Calculated properties

A neutral Cu vacancy (6-fold site) in Hf3Cu6Ga5 (space group C2/m) (28-atom cell, from the pure elements) was studied in HSE (remark: doubtful: it includes the strain energy of another functional's geometry), where its energy of formation equals 0.76 eV.
The (100) surface of D022 niobium trialuminide (space group I4/mmm, #139) (3.8 Å slab) was studied in GGA-PBEsol, where its γ_surf equals 2.19 J/m².
Within HSE, tetragonal EuCoGe3 (space group I4mm, #107) is found to have a density of electronic states g(E) within roughly 0.4 eV on either side of the Fermi level of 0.342 states/eV per atom, a spin polarization near the Fermi level of 17.31 % and a largest on-site spin moment of 6.881 Bohr magnetons.
tetragonal CaScSe2 (space group P4/nmm, #129) was studied in GGA-PBEsol, where its ΔEf equals -1.82 eV/atom.
Within HSE, tetragonal Sc3RhAu2 (space group P4/mmm, #123) (remark: doubtful) is found to have a density of electronic states g(E) within roughly 0.2 eV on either side of the Fermi level of 0.447 states/eV per atom.
Within vdW-DF3-opt2, monoclinic Ge9Si5 (space group Cm, #8) is found to have a theoretical widest band gap in the vicinity of the Fermi level of 0.521 eV and a theoretical electronic gap between occupied and empty levels of 0.521 eV.
The (101) surface of Sc2HfRu3 (space group P4/mmm) (6.0 Å film) was studied in HSE12 (remark: doubtful), where its vacuum work function equals 3.56 eV.
Within r²SCAN, As(O) (site 3 of 3) in triclinic La3SnO3 (space group P-1, #2) (1/12 substitution) is found to have a unit-cell edge length a of 4.100 Å, a length of lattice vector b of 7.596 Å, a lattice constant c of 11.16 Å, a mean dopant-site bond length (CN = 4) of 2.872 Å and an atomic volume change ΔΩ/Ω0 of 3.624 %.
monoclinic Sn6Se3S2 (space group C2/m, #12) was studied in HSE, where its theoretical Eg equals 0.00 eV.
The (001) surface of orthorhombic VW2Si6 (space group C222, #21) (19.3 Å slab) was studied in r²SCAN, where its density of electronic states g(E) within roughly 0.2 eV on either side of the Fermi level equals 0.358 states/eV per atom.
Within r2SCAN+D3(BJ), Pd(Si)⁰ in triclinic Pd8Si2S (space group P-1, #2) (33-atom supercell, referenced to the pure elements) (remark: doubtful: it includes the strain energy of another functional's geometry) is found to have an energy of formation of 2.91 eV.
hexagonal Ca9TeSe2C9 (space group P-62m, #189) was studied in rSCAN, where its orientationally averaged effective hole mass (harmonic average) equals 0.574 m_e, its median ħω of optical transitions equals 5.413 eV and its mixing enthalpy with respect to P-6m2 Ca3SeC3 and P-6m2 Ca3TeC3 equals 2.527 meV atom⁻¹.
Au(As) in tetragonal niobium monoarsenide (NbAs) (space group I4_1md, #109) (1/18 substitution) was studied in rVV10, where its theoretical electronic gap between occupied and empty levels equals 0.000 eV.
tetragonal MnCo5Ga4 (space group P4/mmm, #123) was studied in r²SCAN (remark: doubtful), where its density of electronic states g(E) within roughly 0.2 eV on either side of the Fermi level equals 0.356 states/eV per atom, its spin polarization near the Fermi level equals 12.71 % and its largest on-site spin moment equals 3.357 Bohr magnetons.
The (001) surface of orthorhombic AgCu (space group Cmmm, #65) (6.9 Å slab) was studied in GGA-PBEsol, where its γ_surf equals 1.42 J/m².
V(Te)⁰ (site 3 of 3) in trigonal Cd5HgSe3Te3 (space group P3m1, #156) (36-atom supercell, referenced to the pure elements) was studied in MACE-MPA-0 (machine-learned potential), where its energy of formation equals 2.68 eV.